- fluorine-terminated m-HfO$_{2}$(001) with a bridging F density of 7.6 nm⁻², C atom (bonded to H and 2 O) of intact adsorbed HCOOH, adsorbate coverage of 0.95 per nm²: r2SCAN on r2SCAN+rVV10 geometries (remark: one of several forms of this termination; the surface is metastable, as it has a lower form; less sure, as electrons probably drifted into a level that the hole pulls down) C Bader charge (core-hole state, incl. hole charge) 0.56 e, Bader electron gain ΔN of the adsorbate in response to core ionization (overestimates the transferred charge) 0.22
- Ir(111) with one fcc-bound O atom per four top-layer Ir atoms (2×2 periodicity), C atom (bonded to O and Co, and to 3 Ir of the surface) of intact adsorbed Co(CO)3(NO), adsorbate coverage of 0.98 per nm²: r2SCAN on r2SCAN+rVV10 geometries (remark: partly dissociated, with a bond stretched by over 18%; at best metastable, as a reacted form is lower) Bader charge on C in the ground state 0.60 e, C Bader charge (core-hole state, incl. hole charge) -0.12 e, Bader electron gain ΔN of the adsorbate in response to core ionization (overestimates the transferred charge) 1.12
- bare Pt(111) surface, C atom (bonded to 3 F and C; C-F 1.34 Å, C-C 1.53 Å) of intact adsorbed hexafluoroacetylacetone (enol), adsorbate coverage of 0.94 per nm²: r2SCAN on r2SCAN+rVV10 geometries Bader charge on C in the ground state 1.88 e, C Bader charge (core-hole state, incl. hole charge) 0.85 e, Bader electron gain ΔN of the adsorbate in response to core ionization (overestimates the transferred charge) 0.63
- ZrB$_{2}$ (P6/mmm, no. 191), migration of the C interstitial, on the way C takes a site of B and pushes that atom out, at the highest saddle for diffusion within the (001) plane, C next to 2 B, host B displaced off the lattice sites: DFT-r2SCAN C Bader charge -2.49 e, V$_{Bader}$(C) 11.2 Å3
- (111)-oriented bixbyite In$_{2}$O$_{3}$ with a bare surface, C atom (bonded to 3 H and N; C-N 1.44 Å) of intact adsorbed HfCp(NMe2)3, adsorbate coverage of 0.56 per nm²: r2SCAN on r2SCAN+rVV10 geometries (remark: at best metastable, as a reacted form is lower) Bader charge on C in the ground state 0.38 e, C Bader charge (core-hole state, incl. hole charge) -0.75 e, Bader electron gain ΔN of the adsorbate in response to core ionization (overestimates the transferred charge) 0.13
- hydroxylated wurtzite ZnO(10-10), with 3.0 terminal OH, 3.0 bridging OH and 3.0 H2O per nm², C atom (in C3H9Si; bonded to 3 H and Si; one of 3 alike) of reacted SiMe3Cl (split into C3H10OSi (with OH from the slab, with no bond to the surface) and Cl (on Zn)), coverage 0.75 per nm²: r2SCAN on r2SCAN+rVV10 geometries (remark: other products may be lower) Bader charge on C in the ground state -0.71 e, C Bader charge (core-hole state, incl. hole charge) -1.41 e, Bader electron gain ΔN of the adsorbate in response to core ionization (overestimates the transferred charge) 0.09, range of initial-state C 1s core-level shifts among like atoms (max − min) 0.08 eV
- bare Cu(111) surface, C atom (bonded to 3 H and O; one of 4 alike) of intact adsorbed Sn(OMe)4, adsorbate coverage of 1.14 per nm²: r2SCAN on r2SCAN+rVV10 geometries (remark: partly dissociated, with a bond stretched by over 18%) Bader charge on C in the ground state 0.52 e, range of initial-state C 1s core-level shifts among like atoms (max − min) 0.19 eV
- non-passivated (11$\bar{2}$0) surface of 4H-SiC, C atom (in C5H7O2; bonded to O and 3 C; one of 2 alike) of reacted acetylacetone (enol) (split into C5H7O2 (on C and Si) and H (on C)), adsorbate coverage of 0.93 per nm²: r2SCAN on r2SCAN+rVV10 geometries (remark: other products may be lower) Bader charge on C in the ground state 0.47 e, C Bader charge (core-hole state, incl. hole charge) -0.54 e, Bader electron gain ΔN of the adsorbate in response to core ionization (overestimates the transferred charge) 0.31, range of initial-state C 1s core-level shifts among like atoms (max − min) 0.20 eV
- an extra C atom in amorphous Al60Ti40, in one cell, at the highest saddle of the easiest endless path, with nearby atoms Al 1.99, Ti 2.01, Ti 2.02, Al 2.03 Å away: DFT-r2SCAN (remark: a learned potential made the glass) q$_{Bader}$(C) -2.40 e, estimated partial volume per C atom 7.2 Å3, change in net moment of the cell on inserting carbon 0.12 Bohr magnetons, max. host atom displacement (Al moves most) 0.29 Å
- bare β-Si3N4(0001), C atom (in C5H5Mg; bonded to H and 2 C, and to Si of the surface; one of 2 alike) of reacted MgCp2 (split into C5H5Mg (on N and Si) and C5H5 (on Si)), coverage 0.67 per nm²: r2SCAN on r2SCAN+rVV10 geometries (remark: the surface is metastable, as it has a lower form; other products may be lower) Bader charge on C in the ground state -0.61 e, C Bader charge (core-hole state, incl. hole charge) -1.31 e, Bader electron gain ΔN of the adsorbate in response to core ionization (overestimates the transferred charge) 0.39, range of initial-state C 1s core-level shifts among like atoms (max − min) 0.30 eV
- bare Co(0001), C atom (bonded to 3 H and C) of intact adsorbed BuNH2, coverage 1.19 per nm²: r2SCAN on r2SCAN+rVV10 geometries (remark: the hole is probably overscreened in this small cell) C Bader charge (core-hole state, incl. hole charge) -1.10 e, Bader electron gain ΔN of the adsorbate in response to core ionization (overestimates the transferred charge) 0.33
- dried amorphous SiO$_{2}$ surface with strained, exposed Si and a free OH density of 1.4 nm⁻², C atom (bonded to O and Co; one of 2 alike) of intact adsorbed CoCp(CO)2, adsorbate coverage of 0.69 per nm²: r2SCAN on r2SCAN+rVV10 geometries (remark: one small patch, and a learned potential made the glass; the surface is metastable, as it has a lower form; at best metastable, as a reacted form is lower; less sure, as electrons probably drifted into a level that the hole pulls down) C Bader charge (core-hole state, incl. hole charge) 0.47 e, Bader electron gain ΔN of the adsorbate in response to core ionization (overestimates the transferred charge) 0.19
- Ru(0001), with a quarter layer of O in hcp hollows (2×2), C atom (in CH3O; bonded to 3 H and O) of the adsorbed product of the step MeOH → OMe* + H* (MeOH dissociates at a bond to H), coverage 0.99 per nm²: r2SCAN on r2SCAN+rVV10 geometries (remark: the product may have lower forms) Bader charge on C in the ground state 0.49 e, C Bader charge (core-hole state, incl. hole charge) -0.62 e, Bader electron gain ΔN of the adsorbate in response to core ionization (overestimates the transferred charge) 0.45
- β-Ga$_{2}$O$_{3}$, Li–C complex (LiGa–CO), charge +2, on the O site with 3 Ga at 1.84 to 1.94 Å, the O site with 4 Ga at 1.87 to 2.07 Å and the Ga site with 6 O at 1.94 to 2.08 Å, atom: C with 2 O at 1.29 to 1.30 Å, 1 Ga at 2.12 Å and 1 Li at 2.39 Å, part of the defect: DFT-r2SCAN ground-state Bader charge of C 1.29 e
- bare RuAl(110), C atom (bonded to 3 H and C) of intact adsorbed EtNH2, coverage 1.00 per nm²: r2SCAN on r2SCAN+rVV10 geometries Bader charge on C in the ground state 0.06 e, C Bader charge (core-hole state, incl. hole charge) -1.11 e, Bader electron gain ΔN of the adsorbate in response to core ionization (overestimates the transferred charge) 0.37
- clean p(2×2)-reconstructed Si$_{0.5}$Ge$_{0.5}$(100) surface with asymmetric dimers, C atom (in C2H5Zn; bonded to 3 H and C) of reacted ZnEt2 (split into C2H5Zn (on Ge) and C2H5 (on Si)), adsorbate coverage of 0.82 per nm²: r2SCAN on r2SCAN+rVV10 geometries (remark: one random arrangement of the alloy; other products may be lower) Bader charge on C in the ground state -0.04 e, C Bader charge (core-hole state, incl. hole charge) -1.06 e, Bader electron gain ΔN of the adsorbate in response to core ionization (overestimates the transferred charge) 0.22
- Mo$_{3}$Si (Pm$\bar{3}$n, no. 223), C in an interstitial position (C$_\text{i}$), most stable position, C coordination: 1 Si + 1 Mo: DFT-r2SCAN C Bader charge -1.88 e, V$_{Bader}$(C) 10.3 Å3
- clean Cu$_{2}$O(111), C atom (in C2F3O2; bonded to 2 O and C) of reacted CF3COOH (split into C2F3O2 (on Cu) and H (on O)), adsorbate coverage of 0.81 per nm²: r2SCAN on r2SCAN+rVV10 geometries (remark: another termination may be more stable; the surface is metastable, as it has a lower form; includes a rearrangement of the slab; other products may be lower; less sure, as electrons probably drifted into a level that the hole pulls down) C Bader charge (core-hole state, incl. hole charge) 0.55 e, Bader electron gain ΔN of the adsorbate in response to core ionization (overestimates the transferred charge) 0.52
- Si(100)-(2×1), with one OH and one H on each dimer, and every OH on the same side of the row, C atom (in a molecule with no bond to the surface; bonded to 2 H and 2 C; one of 4 alike) of intact adsorbed HexSH, coverage 0.85 per nm²: r2SCAN on r2SCAN+rVV10 geometries (remark: the surface is metastable, as it has a lower form) Bader charge on C in the ground state 0.05 e, C Bader charge (core-hole state, incl. hole charge) -1.05 e, Bader electron gain ΔN of the adsorbate in response to core ionization (overestimates the transferred charge) 0.06, range of initial-state C 1s core-level shifts among like atoms (max − min) 0.24 eV
- TiN(111) with a complete O monolayer at the would-be N positions and 1/3 ML of H bound to O, C atom (in C2H5Zn; bonded to 3 H and C) of the adsorbed product of the step O-H* + ZnEt2 → O-ZnEt* + C2H6, adsorbate coverage of 1.08 per nm²: r2SCAN on r2SCAN+rVV10 geometries (remark: an idealized termination; the product may have lower forms) Bader charge on C in the ground state -0.03 e
- α-Al$_{2}$O$_{3}$ with a hydroxylated (1$\bar{1}$02) facet carrying terminal OH at 4.1 nm⁻² and bridged OH at 4.1 nm⁻², C atom (in C5H7O2; bonded to H and 2 C) of reacted acetylacetone (enol) (split into C5H7O2 (on Al) and H (on O)), adsorbate coverage of 0.82 per nm²: r2SCAN on r2SCAN+rVV10 geometries (remark: other products may be lower) Bader charge on C in the ground state 0.00 e, C Bader charge (core-hole state, incl. hole charge) -1.18 e, Bader electron gain ΔN of the adsorbate in response to core ionization (overestimates the transferred charge) 0.15
- clean C54 TiSi$_{2}$(001) surface, C atom (bonded to 3 F, and to Si of the surface) of intact adsorbed CF3, adsorbate coverage of 0.64 per nm²: r2SCAN on r2SCAN+rVV10 geometries (remark: the thin slab distorts; the surface is metastable, as it has a lower form) Bader charge on C in the ground state 1.17 e, C Bader charge (core-hole state, incl. hole charge) 0.57 e, Bader electron gain ΔN of the adsorbate in response to core ionization (overestimates the transferred charge) 0.63
- pristine p(2×2)-reconstructed Ge(100) with buckled dimers, C atom (in C8H13Pt; bonded to H, 2 C and Pt; one of 4 alike) of reacted Pt(MeCp)Me3 (split into C8H13Pt (on Ge) and CH3 (on Ge)), adsorbate coverage of 0.78 per nm²: r2SCAN on r2SCAN+rVV10 geometries (remark: other products may be lower) Bader charge on C in the ground state -0.03 e, C Bader charge (core-hole state, incl. hole charge) -1.22 e, Bader electron gain ΔN of the adsorbate in response to core ionization (overestimates the transferred charge) 0.35, range of initial-state C 1s core-level shifts among like atoms (max − min) 0.25 eV
- amorphous Si$_{2}$N$_{2}$O with surface densities of 1.7 NH$_{2}$, 3.4 OH and 3.4 NH per nm², C atom (bonded to 3 H and N; one of 8 alike) of intact adsorbed Hf(NMe2)4, adsorbate coverage of 0.85 per nm²: r2SCAN on r2SCAN+rVV10 geometries (remark: one small patch, and a learned potential made the glass; the surface is metastable, as it has a lower form) Bader charge on C in the ground state 0.37 e, C Bader charge (core-hole state, incl. hole charge) -0.74 e, Bader electron gain ΔN of the adsorbate in response to core ionization (overestimates the transferred charge) 0.08, range of initial-state C 1s core-level shifts among like atoms (max − min) 0.29 eV